At the r²SCAN+SOC level, Zr4Cu in No. 139 (at the lattice parameters of Zr4Ag) shows a N(E) within ~0.2 eV of EF of 0.992 states/eV per atom.

According to HSE06+D3, In2TeS4 in No. 12 (-2.25% isotropic strain within the (001) plane) has a computed direct band gap of 2.126 eV.

At the TASK level, MgCdO2 in No. 59 shows a conduction-band effective mass of 0.31 m₀.

According to DFT-PBEsol, ScPt2Ga in I4/mmm has a N(E) within ~0.2 eV of EF of 0.299 states/eV per atom, a mean Fermi velocity ⟨vF⟩ of 3.216 10⁵ m/s, a Hill-averaged shear modulus GH of 44.90 GPa, a VRH-averaged elastic modulus E of 124.3 GPa, a single-crystal elastic constant C11 of 202.4 GPa and a single-crystal elastic constant C12 of 184.2 GPa.

At the DFT-r2SCAN level, HfAuAl in No. 187 shows a basal-plane resistivity scaling figure of merit (ρ0λ) of 16.22 10⁻¹⁶ Ω m² and a ρ0 × λ (∥ c) of 10.56 10⁻¹⁶ Ω m².

According to DFT-HSE06, Ta3WO6 in R3 has an average volume per atom of 11.2 Å3/atom.

According to DFT (LDA), ZrSn3S3Se5 in No. 156 has a harmonic mean of the directional hole effective masses of 0.611 m₀.

According to DFT-HSE06, CdPbF6 in No. 148 (remark: doubtful: it relaxed to a cell whose proportions differ from the given one's by over 8%) has a computed band gap of 4.26 eV.

At the rVV10 level, K2ThI6 in No. 162 shows a formation enthalpy of -1.68 eV per atom.

At the PET-OMat-S (machine-learned potential) level, HgBe3S2Te2 in No. 8 shows a highest Γ-point phonon frequency of the simulation cell of 649.7 cm-1.

At the DFT-HSE06 level, Ta8Si3C in No. 89 shows a N(E) within ~0.4 eV of EF of 0.401 states/eV per atom.

At the B1WC level, BeO2 (beryllium peroxide) in No. 205 (+2% isotropic strain within the (001) plane) shows a computed direct band gap of 6.208 eV.

At the MACE-MPA-0 (machine-learned potential) level, Ga2Al2As3Sb in No. 42 shows a K0 of 62 GPa.

According to DFT-r2SCAN, CsCl-type ruthenium aluminide (-1% isotropic strain within the (110) plane) has a N(E) within ~0.2 eV of EF of 0.745 states/eV per atom, a mean Fermi velocity ⟨vF⟩ of 5.880 10⁵ m/s, an orientationally averaged unscreened plasma frequency of 8.062 eV, an orientation-averaged ρλ product of 5.570 10⁻¹⁶ Ω m², an energy relative to the unstrained structure of 3.609 meV atom⁻¹ and an average in-plane stress (tensile positive) of -4.503 GPa.

According to HISS, Ba2Cu3S5 in Cmmm (+3% biaxial strain in the (001) plane, other dimensions held) (remark: doubtful: it relaxed to a cell whose proportions differ from the given one's by over 8%) has a computed band gap of 0.00 eV.

According to DFT-r2SCAN, Hf2SSe2Te in No. 156 (remark: doubtful: it includes the strain energy of another functional's geometry) has a formation enthalpy of -1.47 eV per atom.

At the TM level, TlZnInI2Br4 in No. 5 (remark: doubtful: the cell isn't fully relaxed) shows a computed direct band gap of 2.268 eV.

According to BEEF-vdW, Co2CrS4 in P-42m (remark: doubtful: it relaxed to a cell whose proportions differ from the given one's by over 8%) has a total magnetic moment per atom of 0.28 Bohr magnetons per atom.

According to DFT-HSE06, Fe3PbGe2 in No. 187 (at the lattice parameters of Fe3Sn2Pb) has a computed band gap of 0.00 eV.

According to DFT-r2SCAN, KRbRuS2Cl4 in No. 119 has a computed direct band gap of 0.893 eV.

At the rev-vdW-DF2 level, Ta2Al in No. 139 shows a N(E) within ~0.2 eV of EF of 0.980 states/eV per atom and a mean Fermi velocity ⟨vF⟩ of 2.982 10⁵ m/s.

According to DFT-r2SCAN, YGaP2 in No. 115 has a conduction-band effective mass of 0.40 m₀.

At the DFT-PBEsol level, SrScZn2Ga2 in No. 164 (at the lattice parameters of SrYZn2Ga2) shows a N(E) within ~0.2 eV of EF of 0.438 states/eV per atom.

At the SevenNet-0 (machine-learned potential) level, RbNaZnO2 in No. 15 (at the lattice parameters of KNaZnO2) shows a minimum optical phonon frequency ω_min at the Γ point (imaginary modes negative) of 57.17 cm-1.

According to DFT-PBEsol, In2PAs in No. 156 (-1.2% isotropic strain within the (0001) plane) has an energy relative to the unstrained structure of 3.152 meV atom⁻¹ and an average in-plane stress (tensile positive) of -1.601 GPa.

At the r²SCAN+D3(BJ) level, SbO2At in No. 63 (-2% isotropic strain within the (001) plane) shows an average volume per atom of 19.6 Å3/atom.

At the DFT-PBEsol level, TiNi2 in No. 227 (uniaxially strained by +0.8% along [001]) shows a computed band gap of 0.00 eV.

According to DFT-r2SCAN, Cd4MnSe2Te3 in No. 44 (remark: not the ground state) has a minimum optical phonon frequency ω_min at the Γ point (imaginary modes negative) of 29.56 cm-1.

At the DFT-r2SCAN level, FrCdCl3 in No. 221 (remark: doubtful) shows a harmonic mean of the directional hole effective masses of 0.643 m₀.

At the LDA (VWN) level, La2NCl in No. 166 shows a N(E) within ~0.2 eV of EF of 0.322 states/eV per atom and a mean Fermi velocity ⟨vF⟩ of 3.703 10⁵ m/s.

At the r²SCAN+rVV10 level, MoWF10 in No. 2 shows a mean separation ⟨d⟩ between tungsten and its 6 closest neighbors of 1.873 Å.

According to DFT-r2SCAN, K3AuSeS in No. 161 has a computed band gap of 2.69 eV.